Computed values

- Co2TaSbO6 [P21]: r2SCAN+U+rVV10 density 7.53 g/cm³, energy above competing phases 127 meV/atom
- Fr2Sr2Ta3O10 [I4/mmm]: r2SCAN+rVV10 density 8.33 g/cm³, energy above competing phases 3 meV/atom, states at Fermi level 0.15 per eV per atom
- Ba4Ce2BiNbO12 [R-3]: r²SCAN density 6.65 g/cm³, energy above competing phases 27 meV/atom, cohesive energy 5.99 eV/atom
- AcTh3Ru4 [P21/m]: r²SCAN density 11.95 g/cm³, energy above competing phases 43 meV/atom, cohesive energy 6.22 eV/atom, states at Fermi level 0.61 per eV per atom